DFT results

Formula, Symmetry, Case, Functional, Remark, Result
diffusion of the Ru vacancy along the coincidence interface of RuAl(110) with Ti(0001), -, "near-coincidence match 10:18, rotated through 5.3°, Ti layer strained in plane by -2.2% and -4.2%", r²SCAN, this method missed its lab check; an idealized interface, "migration barrier (along [001]) 2.49 eV; migration barrier (along [1-10]) 2.04 eV; migration barrier in the easiest direction minus the bulk's -0.07 eV; migration barrier in the easiest direction minus the bulk's, plus the segregation energy -0.21 eV"
fcc copper, -, "silicon–vacancy pair moving on the copper sublattice, path: the lowest for long-range travel", RPBE, -, migration barrier 0.64 eV
lutetium monosilicide, "Cmcm, orthorhombic", complex of one Lu atom on an Si site and one Si vacancy, PBEsol, the same calculation in r2SCAN missed its lab check on diffusion in compounds, "migration barrier (along a) 3.61 eV; activation energy of diffusion, formation plus migration (along a, stoichiometric crystal at 300 °C) 8.92 eV; migration barrier (along c) 2.23 eV; activation energy of diffusion, formation plus migration (along c, stoichiometric crystal at 300 °C) 7.54 eV; migration barrier counted from the lowest metastable state on its path (along c) 0.92 eV"
TiSi2, Fddd, "Ta migration by the interstitial mechanism, axes a < b < c", PBEsol on r²SCAN geometries, "not checked against measurements; a lower, disordered structure isn't counted", "migration barrier (along [101]) 1.48 eV; migration barrier (in all three dimensions) 1.73 eV; solution energy at the highest saddle (against bulk Ta) 4.54 eV; energy of the true interstitial above the lowest form, where it takes a host atom's site 0.40 eV; migration barrier as a true interstitial, never resting on a host atom's site 1.33 eV"
migration of the Al self-interstitial along the Σ5 (310)[001] STGB in CsCl-type RuAl, -, -, r²SCAN, not checked against measurements, migration barrier (along [001]) 1.71 eV
diffusion of the Sc self-interstitial along the coincidence interface of Al3Sc(111) with Si-terminated 3C-SiC(111), -, "near-coincidence 4:13 cell, rotated through 13.9°, SiC layer under 4.1% and 4.1% in-plane strain", RPBE, "the same calculation in r2SCAN missed its lab check; an idealized interface; the defect's lowest form includes an antisite, and might come apart; a path might leave an antisite behind; may depend on the cell's width", "migration barrier (along [10-1]) 1.76 eV; migration barrier (along [-12-1]) 1.76 eV; migration barrier in the easiest direction minus the bulk's 0.98 eV; migration barrier in the easiest direction minus the bulk's, plus the segregation energy -1.18 eV"
diffusion of the interstitial H along the Σ5 (210)[001] symmetric tilt grain boundary in diamond-cubic Si, -, q = -1 e, DD-PBE0, not checked against measurements; no finite-size charge correction, migration barrier (along [001]) 0.73 eV; migration barrier (along [1-20]) 0.95 eV; migration barrier in the easiest direction minus the bulk's 0.31 eV
dizirconium silicide, "I4/mcm, tetragonal", point defect V_Zr, RPBE, the same calculation in r2SCAN missed its lab check on diffusion in compounds, "migration barrier (in the basal plane) 1.55 eV; activation energy of diffusion, formation plus migration (in the basal plane, stoichiometric crystal at 300 °C) 5.07 eV; migration barrier (along c) 1.55 eV; activation energy of diffusion, formation plus migration (along c, stoichiometric crystal at 300 °C) 5.07 eV"